| Crystal | Case | Theory | Atomic volume [A^3/atom] |
|---|---|---|---|
| CuPt-ordered In2PAs | -2% biaxial strain in the (0001) plane | GGA-PBE | 27.4 |